Simulation summary

Within r²SCAN-D4//ωB97X-D3(BJ), the gas-phase protolysis BBr3 + N2H4 → BBr2NHNH2 + HBr (remark: the same calculation in ωB97M-V missed its lab check on activation energies) is found to have a singlet TS enthalpy relative to isolated reactants (T = 298 K) of -32.7 kJ mol⁻¹.

the gas-phase reaction Sc(NMe2)3 + H2O → Sc(NMe2)2(OH) + HNMe2 was studied in r²SCAN-D4//ωB97M-V (remark: not checked against measurements; the saddle lies below the separated products; the reactants first form a complex; the barrier from the reactants' complex may be much higher), where its ΔH^‡ at 298 K for one step, referenced to isolated reactants equals -92.3 kJ mol⁻¹.

the gas-phase reaction Ge(dmamp)2 + H2O → Ge(OH)(dmamp) + Hdmamp (dmamp: 1-dimethylamino-2-methyl-2-propoxo) was studied in ωB97M(2)//PBE0-D3(BJ) (remark: not checked against measurements; the barrier from the reactants' complex may be much higher), where its ΔH^‡ at 298 K for one step, referenced to isolated reactants equals 66.0 kJ mol⁻¹.

Within ωB97M-V//ωB97X-D3(BJ), the gas-phase oxidative addition Ru(C2H5)Cp(CO) + H2O → RuH(C2H5)Cp(OH)(CO) (remark: this method missed its lab check on activation energies) is found to have a singlet TS enthalpy relative to isolated reactants (T = 298 K) of 104.6 kJ mol⁻¹.

Within CCSD(T)//PBE0-D3(BJ), the gas-phase reaction SiH3(SH) → SiH2 + H2S (remark: not checked against measurements; the saddle lies below the separated products) is found to have a one-step enthalpic barrier at 298 K of 263.9 kJ mol⁻¹.

the gas-phase reaction Ti(OEt)4 + H2S → Ti(OEt)3(SH) + EtOH was studied in PBE0-D3(BJ) (remark: not checked against measurements; the saddle lies below the separated products; the barrier from the reactants' complex may be much higher), where its ΔH^‡ at 298 K for one step, referenced to isolated reactants equals 14.8 kJ mol⁻¹ and its activation entropy at 298 K and 1 bar for a single step, relative to separated reactants equals -174 J/(mol K).

Within optB88-vdW//PBE0-D3(BJ), the gas-phase reaction SiCl3N(CH3)2 → CH3NCH2 + SiHCl3 (remark: the same calculation in ωB97M-V missed its lab check on main-group barriers) is found to have an enthalpy barrier at 298 K for one step of 284.1 kJ mol⁻¹.

Within PW6B95-D3(BJ)//ωB97X-D3(BJ), gas-phase silyl group transfer between HfCl4 and SiH4 producing Hf(SiH3)Cl3 and HCl (remark: not checked against measurements; the saddle lies below the separated products) is found to have a singlet TS enthalpy relative to isolated reactants (T = 298 K) of 194.1 kJ mol⁻¹.